DFT results

According to r²SCAN, MgRuSn in Imma, #74 has a resistivity times mean free path along worst axis of 19.8 ×10⁻¹⁶ Ω m². At the r²SCAN level, phoenicochroite (Pb2CrO5) shows an elastic constant (C46) of 1.9 GPa. According to r2SCAN+U, Na2CuCoF6 in P21/c has a mean electron effective mass of 7.40 electron masses. According to r²SCAN, Sc3Fe2Zn in P4/mmm, #123 has a net magnetic moment of 0.51 μB per atom. According to r2SCAN+rVV10, Y6PtTe3S2 in C2/m has an absorption of a small sphere in water (400 to 700 nm) of 16 μm²/μm³ and an absorption of a small sphere in water (700 to 1350 nm) of 12 μm²/μm³. According to r²SCAN, ZrTi2Co2 in I4/mmm, #139 has a bulk modulus of 155 GPa. According to r²SCAN, Ti8PtCu3 in P4/mmm, #123 has a mean Bader charge (Pt) of -1.49 e and a mean Bader charge (Cu) of -1.20 e. At the r²SCAN level, Nb2CoPd in P4/mmm, #123 shows a mean Bader charge (Nb) of 0.82 e, a mean Bader charge (Co) of -0.76 e and a mean Bader charge (Pd) of -0.89 e.